First-principles data

Formula & Space group & Case & Method & Remark & Result \\
\hline
reaction CH3C(CH3)CHC(CH3)CH3* → Hdmpd* + H* on Ru(0001) & - & Hdmpd: 2,4-dimethyl-1,3-pentadiene & harmonic transition-state theory on rev-vdW-DF2 & this method missed its lab check on barriers & log₁₀ of the forward rate constant k_f (s⁻¹) at 200 °C 9.8; log₁₀ of the forward rate constant k_f (s⁻¹) at 300 °C 10.3; log₁₀ of the forward rate constant k_f (s⁻¹) at 400 °C 10.7; log10 k_b (s⁻¹ per site, unit coverages) at 300 °C 4.8 \\
AlMe3 adsorbed on bare Cu(100) & - & coverage 0.99 per nm², intact & r²SCAN+rVV10 & this method missed its lab check & adsorption energy relative to ½ Al2Me6 -0.84 eV \\
SiOCH model surface of methylated a-SiO₂ (2.8 Si-CH₃/nm², 1.4 OH/nm²) & - & reaction Ru(tmm)(CO)3 → Ru(tmm)(CO)2* + CO (Ru(tmm)(CO)3 = tricarbonyl(trimethylenemethane)ruthenium) at a full inhibitor layer of HCOOH (bound by HCOOH + OH* → CHO2* + H2O; 1.4 per nm²), less one molecule per cell,, lateral cell area 1.45 nm², under 10 Pa of gas & transition-state theory on r²SCAN+rVV10 & not checked against measurements; an unconfirmed saddle; one patch of a glass that a learned potential made; the slab may have a lower form; with estimated vibrations & log10 of the site-normalized net reaction rate in s⁻¹ at 150 °C, with competing channels neglected -16.4; log10 of the site-normalized net reaction rate in s⁻¹ at 250 °C, with competing channels neglected -13.4; log10 of the site-normalized net reaction rate in s⁻¹ at 350 °C, with competing channels neglected -11.3 \\
reaction Ti(Cp)* + H* → Ti* + CpH* on Al-terminated Al3Ti(110) & - & - & rev-vdW-DF2 & this method missed its lab check; the saddle is only one stage's, and another may be higher; DFT didn't follow the whole path & energy barrier measured from the isolated adsorbed reactants 2.85 eV \\
melt-quenched amorphous InGaZnO₄ (quench rate 270 K/ps) & - & O atom (bonded to 1 In and 2 Ga; to 1 In, 2 Ga and 1 Zn without the defect; 3.42 Å from the defect) at an O vacancy holding one H (charge +1; as H on metal; the missing O was bonded to 1 In, 1 Ga and 2 Zn; nearest metals Ga at 1.9 Å, In at 2.2 Å, Zn at 2.3 Å, Zn at 2.5 Å and Zn at 3.6 Å) & HSE06 on r²SCAN geometries & such values missed their lab check; a learned potential made the glass; includes a lasting rearrangement of the glass & ¹⁷O quadrupolar coupling constant C_Q 5.05 MHz \\
InAs (F-43m) with Te replacing 3.7% of the As atoms (6.6×10²⁰ cm⁻³) & - & neutral dopant repeated periodically, cell clamped at the dopant-free r2SCAN+rVV10 lattice, SO coupling ignored & LAK on r²SCAN geometries & not checked against measurements & band velocity at the Fermi surface normalized to the undoped band's (corrected for the dopant array's band folding) 1; unfolded-band spectral weight at k_F 99 %; fraction of the band's weight on tellurium at the Fermi surface 1.9 %; replaced-atom character of the undoped band at the Fermi surface 1.4 % \\
dissociative attachment of a free electron to WBr₂ (gas phase, products WBr⁻ and Br) & - & - & CCSD(T)//ωB97X-D3(BJ) & not checked against measurements; includes a large, rough spin-orbit shift; a ground state's spin is unsure & thermochemical reaction threshold ΔE(0 K) 2.13 eV \\
an adatom of Se on free-standing monolayer 2H-MoTe2 & - & - & DFT-HSE06 & may be a broken-symmetry spin state; such sites, shapes and spins missed their lab check & total spin magnetisation (q = -1) 1 Bohr magnetons \\
TiBr₄ adsorbed on the clean Si-Co-Si-terminated CoSi₂(111) surface & - & molecularly adsorbed at 0.91 per nm² & r²SCAN+rVV10 & not checked against measurements; partly dissociated, with a bond stretched by over 18%; at best metastable, as a reacted form is lower in r2SCAN+rVV10 & E_ad (negative values indicate attraction to the surface) -1.45 eV \\
monoclinic HfO2 & P21/c & Sn on Hf's site next to interstitial H, charge 0, spin 1/2, about C1 symmetry & r²SCAN on HSE06 geometries & this charge is never the stable one & N↑ − N↓ summed over all H atoms 0.00 electrons; N↑ − N↓ summed over all Hf atoms 0.09 electrons; N↑ − N↓ summed over all O atoms 0.51 electrons; N↑ − N↓ summed over all Sn atoms 0.40 electrons \\
gaseous 1,3-C4F6 & - & name: hexafluoro-1,3-butadiene & binary-encounter-Bethe (BEB) theory on Hartree-Fock orbitals with an ωB97M-V threshold & not checked against measurements; its ionization threshold is unsure & electron ionization (EI) cross-section peak energy 116 eV \\
wurtzite ZnO with Cd on 25% of the cation sites & - & (0001) film at -1% biaxial strain, one quasi-random Zn36Cd12O48 cell & DFT-r2SCAN & the same calculation in r2SCAN+rVV10 missed its lab check & optical dielectric constant normal to the c-axis 4.95; electronic contribution-only relative permittivity ε_∞,33, 3 ∥ c 5.03 \\
Si–O bond scission via acidic hydrolysis with H₃O⁺(aq) in the SiF₃–OB(OH)₂ cluster model of borosilicate glass & - & 3 additional explicit water molecules, 1 M etchant, associative mechanism & LC-ωPBE-D3(BJ)/SMD//B3LYP-D4 & this method missed its lab check; in ωB97M-V/SMD it lies below a neighboring minimum, so is no barrier from that side; probably too high, as the hydronium must stay beside the bond & Gibbs free energy of TS3 (H transfer) relative to the separated reactants at 25 °C 49.2 kJ mol⁻¹ \\
bixbyite In₂O₃ & - & In vacancy, In site surrounded by 6 O atoms averaging 2.19 Å away, m_tot(q = -1) = 0 μB, m_tot(q = -2) = 1 μB, q = -1 not in its ground-state configuration & DFT-r2SCAN & one charge is never the lowest (negative U); a lower electronic state was found; less sure for a partly filled level; the host also self-traps holes; such barriers missed their lab check, and real ones can be far lower & hole capture barrier from Marcus theory (initial charge state -2) 0.01 eV \\
the reaction Rh(CO)* → Rh* + CO* on Rh(111) precovered with 7.9 O per nm² & - & 1.01 nm² cell & harmonic transition-state theory on RPBE//rev-vdW-DF2 & the layer rearranges into a higher form than its reference, and a lower one may exist; the search may have missed a lower arrangement of the layer & log₁₀ of the forward rate constant k_f (s⁻¹) at 200 °C 3.1; log₁₀ of the forward rate constant k_f (s⁻¹) at 300 °C 4.8; log₁₀ of the forward rate constant k_f (s⁻¹) at 400 °C 6.0; log10 k_b (s⁻¹ per site, unit coverages) at 300 °C 5.9 \\
the gas-phase dissociation Rh(CO)(N2) → Rh(N2) + CO & - & - & PBE0-D3(BJ)//ωB97X-D3(BJ) & not checked against measurements & BDE at 0 K 2.19 eV \\
Pd₂Si & No. 189 & Pd self-interstitial & r²SCAN + transition-state theory with r²SCAN vibrations & this method missed its lab check on diffusion in compounds; the vibrations may not be converged with the k-points; the crystal distorts easily, so it may depend on the cell; may be far off, as the crystal is nearly unstable & log10 of the defect diffusivity in the basal plane in cm²/s at 300 °C -4.8 \\
Nb substituted at the Ta position in non-crystalline TaN & - & mean of the per-site values & PBEsol on r²SCAN geometries & not checked against measurements; a learned potential made the glass; sites were chosen for an easy hop of the host's atom & impurity–vacancy binding energy with a neighboring V_Ta (positive values mean attraction) -0.08 eV; jump barrier into an adjacent tantalum vacancy 1.52 eV; vacancy-hop activation energy relative to Ta self-diffusion (migration barrier difference minus binding energy) -0.11 eV \\
CH₃OH on Br/Mo(110) at an Br precoverage of 5.3 atoms/nm² & - & in-plane cell area 1.12 nm² & optB88-vdW//rev-vdW-DF2 & the same calculation in rev-vdW-DF2 missed its lab check on clean surfaces; the layer rearranges into a higher form than its reference, and a lower one may exist & adsorption energy, with more negative values meaning stronger binding -0.71 eV; ΔE_ads relative to the clean surface (positive = weaker adsorption) 0.16 eV \\
a free-standing (001) film of 6 cation layers cut from polar orthorhombic (Pca21) ZrO2 & - & polar axis c, with 1 × (O added as a peroxide) on each face per 27 Å² cell, faces named by its polarization as cut & one-shot HSE06 on r²SCAN+rVV10 orbitals and geometries & not checked against measurements & energy of the uncleaved crystal above the bulk monoclinic phase (space group P21/c) 62.4 meV per cation \\
clean Si0.75Ge0.25(001)-2×1, strained to the lattice of Si (−1.0%) & - & reaction P (adatom) + Si (top layer) → P (top layer) + Si (adatom) (an adatom's exchange into the top layer), 2.36 nm² cell & RPBE//r²SCAN+rVV10 & not checked against measurements; one random arrangement of the alloy & reaction energy, E(products) − E(reactants) 0.11 eV; reaction energy for forming the product at the most favorable site found 0.15 eV \\
dissociative attachment of a free electron to C₄H₂ (gas phase, products CHCCC⁻ and H) & - & parent molecule: butadiyne & r²SCAN-D4//ωB97X-D3(BJ) & not checked against measurements & thermochemical reaction threshold ΔE(0 K) 2.03 eV \\
the asymmetric 33.6° grain boundary (-2 -13 5)/(-3 -3 2) (Σ33) in CsCl-type RhAl & - & - & PBEsol + Landauer transport & the same calculation in r2SCAN missed its lab check on pure metals' clean boundaries; a form of nearly equal energy has another resistance & areal resistance 3.50 fΩ m²; R̄ (incident from (2̄ 1̄3 5) grain) 61.6 %; R̄ (incident from (3̄ 3̄ 2) grain) 59.8 %; Landauer–Büttiker conductance per unit area 0.1735 ×10¹⁵ S/m² \\
otherwise clean Si(001)-2×1 with one C atom replacing the atom at the nearest equivalent top site not bonded to the site & - & reaction H* + H* → H2(g) (recombinative desorption) at neighbouring atoms of two dimers in one row (Si-H and Si-H), A = 2.36 nm² per surface cell & RPBE//r²SCAN+rVV10 & not checked against measurements; a bare dimer is flat rather than buckled in some state; a state with two lone dangling bonds may have a lower, spin-polarized form & energy change of reaction, final state = separated products 1.43 eV; ΔE_rxn (adsorbed products, before desorption) 1.88 eV \\
gaseous In(SH)2⁺ & - & cation of: bis(sulfanyl)indium & ωB97M-V//ωB97X-D3(BJ) & - & multiplicity of the electronic ground state 1 \\
near-interfacial H_i defect in an a-HfO₂/a-SiO₂ stack & - & 5.5 Å inside a-HfO₂ from interface 2, coordinated by 1 O (q = +2) or 3 Hf (q = -1) & HISS & one site in one model; the same calculation in HSE06 missed its lab check & defect level (+1/-1) above E_V of a-HfO₂ 4.61 eV \\
AlTiN₂ & No. 141 & Mo interstitial migration, ordered alloy & DFT-r2SCAN & - & Q_Bader(Mo), lowest-energy state 1.27 e; m_Mo, lowest-energy state 0.0 Bohr magnetons; defect relaxation volume in the ground state 23.7 Å³; shortest Mo-N distance in the lowest-energy state 2.11 Å; shortest Mo-Ti distance in the lowest-energy state 2.54 Å \\
ferroelectric t-PbTiO₃(001) (P4mm) between (001)-oriented platinum plates with no voltage across them & - & 17 cation planes thick, ending in TiO2, fcc Pt strained to fit the film, abrupt single-domain model, with Nb in place of all the outermost cations at its top interface, at the top electrode & TASK on r²SCAN+rVV10 geometries & the same calculation in r2SCAN+rVV10 missed its lab check; includes any change in the interface's bonding & n-type SBH difference between polarization states (away from minus toward the electrode) -0.42 eV \\
clean Si₀.₅Ge₀.₅(001)-(2×1) strained to Si (−2.0%) & - & reaction Si2H6(g) → Si2H5* + H* (dissociative adsorption) at the two atoms of one dimer (bare Ge and bare Ge), A = 2.36 nm² per surface cell & r²SCAN+rVV10 & one random arrangement of the alloy & R(Si-Ge) in the transition-state geometry, new bond 2.78 Å; R(H-Ge) in the transition-state geometry, new bond 1.68 Å; TS bond length of the Si–H bond that is cleaved 1.76 Å; lower bound on the imaginary frequency of the transition state 207 cm-1 \\
TaN & No. 189 & chlorine trapped by the nitrogen vacancy & DFT-r2SCAN & not checked against measurements; the small cell strains the interstitial, raising its energy & base-10 logarithm of the number of vacancies per host atom needed to bind half of the chlorine atoms at 100 °C -48.6; base-10 logarithm of the number of vacancies per host atom needed to bind half of the chlorine atoms at 400 °C -26.8; base-10 logarithm of the number of vacancies per host atom needed to bind half of the chlorine atoms at 800 °C -16.7 \\
HfO2/SiO2 on Si(001) (model 2) & - & O atom (bonded to 3 Hf at 2.00 to 2.13 Å; 4.0 Å into the amorphous HfO2 from the SiO2/HfO2 interface nearest the channel's upper face) in a stack & HSE06 ΔSCF & atoms' shifts narrowly missed their lab check; one small model of the interface; includes this model's interface dipole & O 1s BE shift (vs. mean line inside the a-SiO₂ on top of the channel) -1.42 eV \\
a parallel bilayer of InSe in AbbA BccB stacking & - & at -4% biaxial strain, sites lettered from the bottom, anions in capitals & DFT (LDA) & not checked against measurements & VBM relative to the vacuum level above -6.026 eV; conduction band edge E_c relative to the vacuum level on the upper side -4.313 eV \\